Calculated properties

vdW-DF-cx+U+SOC gives a sheet of CoBr2 (P-3m1) (4 layers) an E$_{vac}$ − E$_{CBM}$ of 4.5 eV.
r2SCAN meta-GGA gives HfV$_{2}$MoO$_{6}$ (R3) a maximum spin magnetic moment on a single atom of 2.004 μ_B.
r²SCAN+SOC predicts that the Ag$_{Au}$ defect in auricupride (AuCu$_{3}$) (1 in 8) has a DOS near E$_{F}$ (about ±0.4 eV) of 0.285 states/eV per atom.
r2SCAN meta-GGA gives a neutral Cu vacancy in LaCu2GaGe (I4mm) (25-atom cell, from the pure elements) an E$_{form}$ of 1.0 eV.
r2SCAN meta-GGA gives nickel phosphorus triselenide (NiPSe$_{3}$) (C2/m) (remark: not the ground state) a net magnetic moment μ of 0.4 μB per atom.
DFT (PBEsol) predicts that a thin film exposing the (110) face of Co$_{2}$ZnSi (about 11 Å thick (on the ordered crystal's own axes), with Ni for the outermost Co) has a work function φ of 4.9 eV.
r2SCAN meta-GGA gives a thin film exposing the (10$\bar{1}$0) face of Hf$_{3}$RhPd$_{2}$Al$_{3}$ (about 12 Å thick (on the ordered crystal's own axes), with Li for the outermost Pd) a work function φ of 3.6 eV.
r²SCAN+D3(BJ)-ATM predicts that HfTi$_{5}$C$_{3}$ (C2/m) has a DOS near E$_{F}$ (about ±0.4 eV) of 0.598 states/eV per atom.
PET-OMat-S+D3(BJ) (machine-learned potential) predicts that Ba$_{8}$As$_{4}$SeS (F$\bar{4}$3m) has an E$_{form}$ of -1.3 eV atom⁻¹.
DFT (PBEsol) predicts that the (010) surface of BeZn2S3 (Imm2) (11.0 Å film) has an E$_{vac}$ − E$_{CBM}$ of 3.1 eV.
DFT (PBEsol) gives WPt$_{9}$Cu$_{2}$ (P4/mmm) a DOS near E$_{F}$ (about ±0.4 eV) of 0.908 states/eV per atom.
r²SCAN+rVV10 predicts that the Pd$_{Ge}$ defect in GST124 (GeSb$_{2}$Te$_{4}$) (R3m) (1 in 7) (remark: doubtful: the moment doesn't fit the electron count, so bands are partly filled on this k-mesh) has a total magnetization of the cell of 1.749 μ_B and a maximum spin magnetic moment on a single atom of 0.410 μ_B.
HSE06 hybrid DFT gives ordered PbS0.25Se0.25Te0.5 (R-3m) a computed largest eigenvalue gap in the neighborhood of the Fermi level of 0.959 eV and a computed highest occupied to lowest unoccupied eigenvalue gap of 0.959 eV.
PBEsol+DMFT gives the Sb$_{V}$ defect in MoVSe$_{3}$Te (P3m1) (1 in 4) a long-time d-shell moment in the paramagnet (maximum over sites) of 0.734 μ_B and a maximum instantaneous local moment of a d shell of 1.956 μ_B.
HSE06 hybrid DFT predicts that the As$_{Sb}$ defect in Sc$_{4}$SbTe$_{3}$ (Cmmm) (1 in 4) has a DOS near E$_{F}$ (about ±0.4 eV) of 0.496 states/eV per atom.
HSE06 hybrid DFT predicts that the neutral V$_{In}$ defect (4-fold site) in Ba$_{2}$AgIn$_{3}$Sn$_{4}$ (P$\bar{4}$m2) (30-atom cell) has a DOS near E$_{F}$ (about ±0.4 eV) of 0.296 states/eV per atom.
DFT-LDA gives the Ti$_{Hf}$ defect in Ca$_{3}$HfPd$_{4}$ (P4/mmm) (1 in 4) (remark: doubtful: it includes the strain energy of another functional's geometry) a ΔE$_{sub}$ of 0.5 eV.
r2SCAN meta-GGA gives the Ta$_{Zr}$ defect (next to 12 Co, 1 Nb and 3 Zr) in Zr$_{3}$NbCo$_{8}$ (R3m) (16.7% Ta) a DOS near E$_{F}$ (about ±0.4 eV) of 1.252 states/eV per atom.
r2SCAN meta-GGA gives the neutral Te$_{Cd}$ defect (site 2 of 4) in Cd$_{4}$Zn$_{3}$S$_{5}$Te$_{2}$ (R3m) (42-atom cell, from the pure elements) an E$_{form}$ of 3.2 eV.
r2SCAN meta-GGA predicts that the Ag$_{Rh}$ defect in MnRhPt$_{6}$ (I4/mmm) (1 in 4) (remark: doubtful: a label or description may not fit the structure that was computed) has a total magnetization of the cell of 3.648 μ_B.
HSE06 hybrid DFT gives Pt$_{5}$Pd (P4/mmm) a DOS near E$_{F}$ (about ±0.2 eV) of 1.283 states/eV per atom.
r²SCAN+SOC predicts that the Cu$_{Mg}$ defect (11-fold site) in Mg$_{9}$Si$_{5}$ (P6$_{3}$/m) (1 in 18) (remark: doubtful: it includes the strain energy of another functional's geometry) has a ΔE$_{sub}$ of 1.0 eV.
r2SCAN meta-GGA predicts that the (101) surface plane of Hf$_{4}$FeGa (P4/mcc) (8.3 Å film) has a DOS near E$_{F}$ (about ±0.2 eV) of 1.107 states/eV per atom.
HSE06 hybrid DFT gives Ba$_{2}$CuAu$_{3}$P$_{8}$ (C2) (remark: doubtful: it includes the strain energy of another functional's geometry) a ΔE$_{mix}$ vs. Fddd BaAu$_{2}$P$_{4}$ and Fddd BaCu$_{2}$P$_{4}$ of 0.344 meV atom⁻¹.